- monoclinic WPtSe$_{4}$ (C2/m): r²SCAN+rVV10 average volume per atom 21.8 Å³/atom
- cubic Na$_{2}$HgF$_{6}$ (Fm$\bar{3}$m): PET-MAD-S 1.6 (machine-learned potential) (remark: without LO-TO splitting) highest optical phonon frequency at Γ 502 1/cm
- tetragonal CdZnPbSe$_{4}$ (I$\bar{4}$), on the lattice of CdZnSnSe4: PBEsol (remark: doubtful: the gap is so narrow that the bands may be inverted) directionally averaged hole effective mass (harmonic mean) 0.121 m0
- monoclinic CsSnH (P2$_{1}$/m): r2SCAN softest optical mode frequency at q = 0 (negative if unstable) 46.77 1/cm
- monoclinic GeI$_{4}$ (C2/c): r²SCAN+D3(BJ) (remark: doubtful) directionally averaged hole effective mass (harmonic mean) 1.998 m0
- hexagonal TiZnIn (P6$_{3}$/mmc): HSE12s DOS within ~0.2 eV of E$_{F}$ 0.301 states/eV per atom, Voigt–Reuss–Hill shear modulus 58.88 GPa, E$_{Hill}$ 148.6 GPa, C11 183.3 GPa, C12 91.39 GPa, C13 45.89 GPa
- YLuAl2O6 (P-3m1): HSE06 average volume per atom 11.5 Å³/atom
- orthorhombic Au$_{2}$CdGeS$_{4}$ (Pmn2$_{1}$): PBEsol+D3(BJ) computed VBM–CBM gap 1.00 eV
- PdIn (Pm-3m), +1.2% biaxial strain in the (110) plane: r2SCAN average volume per atom 17.7 Å³/atom
- LiMoPO (Pmma), +1.2% biaxial strain in the (100) plane: PET-MAD-S 1.6 (machine-learned potential) average volume per atom 14.5 Å³/atom
- tetragonal Mn$_{2}$CoInN (P4/mmm), -2% biaxial strain in the (001) plane: LDA+SOC DOS within ~0.2 eV of E$_{F}$ 0.941 states/eV per atom, maximum spin magnetic moment on a single atom 1.318 μB, maximum absolute local orbital moment 0.009 μB
- Pd2MnGa (Fm-3m): PBEsol unit-cell parameter a 6.097 Å, mass per unit volume 9.889 g/cm³, mean nearest-neighbour distance 2.640 Å, shortest Mn–neighbor distance in the first coordination shell 2.640 Å, longest Mn bond length in the first coordination shell 2.640 Å; vs experiment: a = 6.18 Å (L2_1)
- ScMnCu2 (P4/mmm): PBEsol orbital magnetic moment of the most magnetic element 0.028 μB
- monoclinic SnGe$_{5}$Se$_{12}$ (C2), +2% uniaxial strain along [100], other dimensions held: HSE06 computed VBM–CBM gap 2.47 eV
- trigonal Zr$_{2}$HfS$_{2}$Se$_{4}$ (P3m1): MS-PBEl computed VBM–CBM gap 0.53 eV
- FrKAlAgCl6 (F-43m): r2SCAN average volume per atom 26.3 Å³/atom
- rhombohedral FeCoPt$_{5}$ (R3m), +0.5% uniaxial strain along [0001]: PBEsol+DMFT largest lasting magnetic moment of any d shell in the paramagnetic regime 2.694 μB, highest instantaneous on-site magnetic moment of the d electrons 2.898 μB
- orthorhombic Hf$_{2}$AlO$_{5}$ (Cmcm): r2SCAN average volume per atom 12.2 Å³/atom
- LiAgF2 (Pmma): SevenNet-0 (machine-learned potential) (remark: doubtful: it relaxed to a cell whose proportions differ from the given one's by over 8%) average volume per atom 13.6 Å³/atom
- Rh2CoPb (I4/mmm): PBEsol formation energy 0.14 eV atom⁻¹
- Ag2HgSnSe3Te (Cm): N12 (remark: without LO-TO splitting) highest optical phonon frequency at Γ 216 1/cm
- orthorhombic C$_{2}$N$_{2}$Te$_{2}$ (P2$_{1}$2$_{1}$2$_{1}$), at 1 GPa: HSE06+D3 longest C bond length in the first coordination shell 1.160 Å, volumetric strain -8.682 %
- RbLiCuAs (P21/m), +1% biaxial strain in the (001) plane: PBEsol average volume per atom 25.3 Å³/atom
- Cu3AsSe4 (P-43m): vdW-DF-C09 formation energy 0.02 eV atom⁻¹; vs experiment: Cu3AsSe4 (I-42m): formation enthalpy = -157.2 kJ/mol, or -0.2037 eV/atom (298 K, EMF)